DFT results

CdZn4Te4Se (Imm2), Ge on Se's site | r2SCAN+rVV10, against HSE06's band edges | defect's donor level, below the conduction-band bottom: 1.79 eV | defect's acceptor level, above the valence-band top: 0.75 eV | defect's deepest level, from the nearer band edge: 0.75 eV
SrPrCu2Ge2 (P-3m1) | DFT-r2SCAN | density: 6.21 g/cm³ | energy above competing phases: -6 meV/atom | states at Fermi level: 0.32 per eV per atom
Hg8Cd7WTe8S8 (#1) | r2SCAN+rVV10 | density: 6.74 g/cm³ | cohesive energy: 2.43 eV/atom
MnGa4 (#229), Va_Mn^0 center | DFT-r2SCAN | change of the net moment by a vacancy: 3.95 μB
Li2ZnCl4 (Fd-3m) | DFT-r2SCAN | net magnetic moment: 0.00 μB per atom
SrInBi2 (#123), H_i center | r2SCAN+rVV10 | binding energy of one added H atom: -0.59 eV | volume that one added H atom takes up: 4.4 Å³ | change of the cell's net moment with one H atom added: 0.00 μB
B2 YRh (#221), (111) face | DFT (LDA) | surface energy: 1.67 J/m²
CaZn2F6 (#162) | r2SCAN+U, scaled to measurement | energy of Mn²⁺'s emission from r2SCAN+U: 2.00 eV
LiAg5Cd4 (P-1), (10-1) surface | DFT-r2SCAN | surface energy: 0.82 J/m²
Hf3Ni5 (#63), (112) face, NM calculation | DFT-r2SCAN | surface energy: 2.08 J/m²
CaCd7Zn8Se8S8 (#1) | DFT-r2SCAN | density: 4.80 g/cm³ | energy above competing phases: 117 meV/atom | cohesive energy: 2.88 eV/atom
SrCu2Al3 (#191) | DFT-r2SCAN | root-mean-square Fermi velocity: 8.56 10⁵ m/s | plasma frequency along a: 5.32 eV | plasma frequency along b: 5.32 eV | plasma frequency along c: 5.28 eV